Computed values

Crystal  Space group  Case  Method  Remark  Result
RuScLiTe  F-43m, #216  (111) surface plane  r2SCAN meta-GGA  may be polar  surface energy 1.00 J/m²
Li7GaNb8O16  P-3m1  (10-10) surface  r2SCAN meta-GGA  may be polar  surface energy 1.60 J/m²
Th3MnSi5  Fdd2  -  r2SCAN meta-GGA  -  net moment 0.00 μB per atom
Zr2AlSiTe2  P-4m2, #115  -  r2SCAN meta-GGA  -  volume 23.2 Å³ per atom